First-principles data

At the HSE06@PBE level, a (100)-oriented slab of GaRbF₄ (about 7 Å thick (on the ordered crystal's own axes), with Cl for the outermost F) shows a calculated electronic band gap of 6.83 eV.
At the hybrid DFT (HSE06) level, ZnMgO₂ (P4/mmm, No. 123) shows a calculated electronic band gap of 3.46 eV. As measured, Mg0.5Zn0.5O (alloy) has a band gap of 4.5 eV (film).
At the DFT (r2SCAN) level, VMo₂WS₃O₅ (Cm, No. 8) shows a calculated electronic band gap of 0.00 eV.
At the PBE0 level, Ac₄O₄Br₃Cl (I4mm, No. 107) shows a calculated electronic band gap of 6.30 eV.
According to revPBE+D3(BJ), CaGe2O5 (P-1) has a calculated electronic band gap of 2.90 eV.
At the rev-vdW-DF2 level, 3R-MoS₂ (R3m, No. 160) shows a calculated electronic band gap of 0.87 eV.
At the DFT-LDA level, the GaInAsSb (100) surface (Pmm2, No. 25) (10.9 Å film) shows a calculated electronic band gap of 0.33 eV.
According to LAK, a 2D sheet of PtSn₂ZrSe₈ (P2/m, No. 10) (2 layers) has a calculated electronic band gap of 0.86 eV.